Computed values

Within ωB97X-D3(BJ), the gas-phase reaction HfCpCl3 + SiF(OH)(OSiH3)2 → Hf(OSiF(OSiH3)2)Cl3 + CpH (second reactant: a molecular model of a silanol beside a fluoride; surface modeled: silica) is found to have an entropy change of the reaction at 298 K and 1 bar of -36.1 J/(mol K) and a zero-point vibrational energy contribution to the heat of reaction of -1.2 kJ/mol.

the ligand-exchange pathway from Rh(CH2CHCH2)(CO)2 + BH3 to RhH(CO)2 + BH2CH2CHCH2 in the gas phase was studied in ωB97X-D3(BJ), where its entropy change of the reaction at 298 K and 1 bar equals 50.3 J/(mol K) and its zero-point vibrational energy contribution to the heat of reaction equals 2.4 kJ/mol.

the reaction of ZrCl4 with H2O2 to form Zr(OOH)Cl3 and HCl in the gas phase was studied in ωB97X-D3(BJ), where its entropy change of the reaction at 298 K and 1 bar equals -1.8 J/(mol K) and its zero-point vibrational energy contribution to the heat of reaction equals -9.0 kJ/mol.

the reaction of BCl3 with Si2Cl6 to form BCl2SiCl3 and SiCl4 in the gas phase was studied in ωB97X-D3(BJ), where its entropy change of the reaction at 298 K and 1 bar equals 10.3 J/(mol K) and its zero-point vibrational energy contribution to the heat of reaction equals 0.3 kJ/mol.

Within ωB97X-D3(BJ), the ligand-exchange pathway from Ni(CH2CHCH2)2 + AlCl3 to Ni(CH2CHCH2)Cl + Al(CH2CHCH2)Cl2 in the gas phase is found to have an entropy change of the reaction at 298 K and 1 bar of 50.2 J/(mol K) and a zero-point vibrational energy contribution to the heat of reaction of -2.2 kJ/mol.

the ligand-exchange pathway from WOCl4 + Si2H6 to WH(O)Cl3 + SiH3SiH2Cl in the gas phase was studied in ωB97X-D3(BJ), where its entropy change of the reaction at 298 K and 1 bar equals 33.8 J/(mol K) and its zero-point vibrational energy contribution to the heat of reaction equals 3.0 kJ/mol.

Within ωB97X-D3(BJ), the ligand-exchange pathway from MoF5 + AlCl3 to MoClF4 + AlCl2F in the gas phase is found to have an entropy change of the reaction at 298 K and 1 bar of 1.9 J/(mol K) and a zero-point vibrational energy contribution to the heat of reaction of 1.4 kJ/mol.

the gas-phase oxidative addition Ru(tmm)(CO)2 + HI → RuH(tmm)I(CO)2 (tmm: trimethylenemethane) was studied in ωB97X-D3(BJ) (remark: a species has a lower, rearranged form; a species is a high-lying triplet, not what would really form), where its entropy change of the reaction at 298 K and 1 bar equals -116.8 J/(mol K) and its zero-point vibrational energy contribution to the heat of reaction equals -0.2 kJ/mol.

the gas-phase oxygen transfer RhCl(CO) + N2O → RhOCl(CO) + N2 was studied in ωB97X-D3(BJ), where its entropy change of the reaction at 298 K and 1 bar equals 20.6 J/(mol K) and its zero-point vibrational energy contribution to the heat of reaction equals -8.5 kJ/mol.

Within ωB97X-D3(BJ), the ligand-exchange pathway from SiH2I2 + AlCl3 to SiHClI2 + AlHCl2 in the gas phase is found to have an entropy change of the reaction at 298 K and 1 bar of 11.6 J/(mol K) and a zero-point vibrational energy contribution to the heat of reaction of -3.3 kJ/mol.

the gas-phase oxidative addition Rh(acac)(CO) + SiH2Cl2 → Rh(SiH2Cl)(acac)Cl(CO) (acac: acetylacetonate) was studied in ωB97X-D3(BJ), where its entropy change of the reaction at 298 K and 1 bar equals -176.4 J/(mol K) and its zero-point vibrational energy contribution to the heat of reaction equals 4.5 kJ/mol.

vapor-phase CH3OH addition to MoOCl3 producing Mo(CH3O)(OH)Cl3 was studied in ωB97X-D3(BJ), where its entropy change of the reaction at 298 K and 1 bar equals -169.7 J/(mol K) and its zero-point vibrational energy contribution to the heat of reaction equals 5.2 kJ/mol.